Compound; Space group; System; Theory; Remark; Result; measured
In4N3F3; C2; -; PBEsol; -; "ρ 6.605 g/cm³; mean nearest-neighbour distance 2.163 Å; a-axis length 10.64 Å; unit-cell parameter b 5.260 Å; unit cell dimension c 5.761 Å; interaxial angle β in the conventional cell 119.4 °"; -
InGaAl2Sb4; P1; P1 configuration, 50% heteroatomic pairs; PBE; -; "ρ 4.764 g/cm³; mean nearest-neighbour distance 2.711 Å; a-axis length 7.736 Å; unit-cell parameter b 8.947 Å; unit cell dimension c 8.950 Å"; -
tungsten; -; (110) in-plane biaxial strain of -0.75%; PBE; -; "ρ 19.11 g/cm³; mean nearest-neighbour distance 2.736 Å; shortest W–X distance (X in the first shell) 2.736 Å; maximum first-shell bond length around tungsten 2.761 Å; strain component in the direction normal to (110) 0.633 %"; unstrained W (Im-3m): density 19.26 g/cm³ (polycrystal, drawn wire, annealed at 1525-2500 C)
Mn2AsCl; P4mm; -; rev-vdW-DF2; not the ground state; "ρ 5.208 g/cm³; mean nearest-neighbour distance 2.322 Å; a-axis length 3.497 Å; unit cell dimension c 5.741 Å; avg. NN distance at the Mn site (8 neighbors) 2.410 Å"; -
Sr2Mn2ZnAs3; I4mm; -; PBEsol; not the ground state; "ρ 5.567 g/cm³; mean nearest-neighbour distance 2.699 Å; a-axis length 3.953 Å; unit cell dimension c 21.96 Å; mean radius of the first coordination shell around the arsenic site 2.861 Å"; -
NaAgO4; P2/m; -; PBEsol; -; "ρ 4.451 g/cm³; mean nearest-neighbour distance 1.666 Å; a-axis length 4.065 Å; unit-cell parameter b 3.499 Å; unit cell dimension c 5.112 Å; interaxial angle β in the conventional cell 90.20 °"; -
Mg2MnRhNi4C2; I4/mmm; -; PBEsol; not the ground state; "ρ 6.904 g/cm³; mean nearest-neighbour distance 2.057 Å; a-axis length 5.387 Å; unit cell dimension c 7.712 Å; avg. NN distance at the Mn site (2 neighbors) 1.853 Å"; -
wurtzite cadmium telluride; -; -; r2SCAN; -; "ρ 5.647 g/cm³; mean nearest-neighbour distance 2.840 Å; a-axis length 4.632 Å; unit cell dimension c 7.597 Å; minimum distance from Cd to any other atom 2.840 Å"; density 5.9 g/cm³ (wurtzite, 300 K), a = 4.57, c = 7.47 Å (hexagonal)
Rb2AgSbO4; P21/m; -; PBEsol; -; "ρ 4.674 g/cm³; mean nearest-neighbour distance 2.152 Å; a-axis length 6.331 Å; unit-cell parameter b 6.059 Å; unit cell dimension c 8.621 Å; interaxial angle β in the conventional cell 93.48 °"; -
wurtzite copper(I) chloride; P6_3mc; -; PBEsol; -; "ρ 4.388 g/cm³; mean nearest-neighbour distance 2.283 Å; a-axis length 3.733 Å; unit cell dimension c 6.209 Å; minimum distance from Cu to any other atom 2.283 Å"; "a = 3.91, c = 6.42 Å (wurtzite, high-temperature phase); CuCl (nantokite, F-43m): density 4.138 g/cm³ (calculated from X-ray cell)"
CGeSi4; Imm2; -; PBEsol; -; "ρ 3.274 g/cm³; mean nearest-neighbour distance 2.169 Å; a-axis length 3.588 Å; unit-cell parameter b 3.592 Å; unit cell dimension c 15.51 Å; avg. NN distance at the C site (4 neighbors) 2.042 Å"; -
KRbSeBr6; P4_2/mmc; -; PBE; -; "ρ 3.628 g/cm³; mean nearest-neighbour distance 2.870 Å; a-axis length 7.625 Å; unit cell dimension c 10.75 Å"; -
ZnSiP2; P3m1; -; PBE; -; "ρ 3.298 g/cm³; mean nearest-neighbour distance 2.267 Å; a-axis length 3.791 Å; unit cell dimension c 6.288 Å; avg. NN distance at the P site (4 neighbors) 2.336 Å"; ZnSiP2 (I-42d): density 3.39 g/cm³ (X-ray)
wurtzite aluminum arsenide; P6_3mc; -; LDA; -; "ρ 3.764 g/cm³; mean nearest-neighbour distance 2.442 Å; a-axis length 3.982 Å; unit cell dimension c 6.548 Å; minimum distance from Al to any other atom 2.442 Å"; AlAs (zincblende, F-43m): density 3.76 g/cm³
hexagonal yttrium phosphate; -; -; PBEsol; -; "ρ 3.617 g/cm³; mean nearest-neighbour distance 1.667 Å; a-axis length 6.855 Å; unit cell dimension c 6.224 Å; avg. NN distance at the Y site (8 neighbors) 2.382 Å"; YPO4 (xenotime, I41/amd): density 4.277 g/cm³ (X-ray cell)
Hf5P5O2; C2/m; -; PBEsol; -; "ρ 9.310 g/cm³; mean nearest-neighbour distance 2.328 Å; a-axis length 11.38 Å; unit-cell parameter b 3.491 Å; unit cell dimension c 10.12 Å; interaxial angle β in the conventional cell 106.7 °"; -
Ti3Cu2Ru; Pmmn; -; LDA; -; "ρ 7.544 g/cm³; mean nearest-neighbour distance 2.507 Å; a-axis length 3.072 Å; unit-cell parameter b 9.275 Å; unit cell dimension c 5.743 Å; avg. NN distance at the Ru site (13 neighbors) 2.732 Å"; -
ordered Al0.75Ga0.25P; P-43m; +0.75% uniaxial strain parallel to [001]; PBEsol; -; "ρ 2.789 g/cm³; mean nearest-neighbour distance 2.367 Å; shortest Al–X distance (X in the first shell) 2.368 Å; maximum first-shell bond length around aluminum 2.368 Å; average strain perpendicular to the loading direction -0.248 %"; -
W2MoTiSi5; Cm; -; r2SCAN; -; "ρ 8.598 g/cm³; mean nearest-neighbour distance 2.599 Å; a-axis length 12.19 Å; unit-cell parameter b 4.568 Å; unit cell dimension c 4.620 Å; interaxial angle β in the conventional cell 101.7 °"; -
ordered Ge0.125Si0.875; I-42m; -; PBE; -; "ρ 2.688 g/cm³; mean nearest-neighbour distance 2.373 Å; a-axis length 5.499 Å; unit cell dimension c 11.00 Å; avg. NN distance at the Ge site (4 neighbors) 2.417 Å"; -
nickel(II) sulfide; R-3m; -; PBE; -; "ρ 5.659 g/cm³; mean nearest-neighbour distance 2.370 Å; a-axis length 3.350 Å; unit cell dimension c 8.221 Å; avg. NN distance at the Ni site (6 neighbors) 2.370 Å"; NiS (phase not stated): density 5.5 g/cm³ (298 K, hexagonal)
WTiO4; Cmmm; -; PBE; -; "ρ 7.379 g/cm³; mean nearest-neighbour distance 1.991 Å; a-axis length 6.685 Å; unit-cell parameter b 6.925 Å; unit cell dimension c 2.875 Å; avg. NN distance at the Ti site (6 neighbors) 1.998 Å"; -
MgGe2SnO5; P3m1; -; r²SCAN+rVV10; -; "ρ 4.599 g/cm³; mean nearest-neighbour distance 2.006 Å; a-axis length 3.169 Å; avg. NN distance at the Sn site (6 neighbors) 2.085 Å"; -
Na2CaSe2; Ibam; -; PBEsol; -; "ρ 2.740 g/cm³; mean nearest-neighbour distance 2.817 Å; a-axis length 7.589 Å; unit-cell parameter b 10.64 Å; unit cell dimension c 7.325 Å; avg. NN distance at the Ca site (4 neighbors) 2.817 Å"; -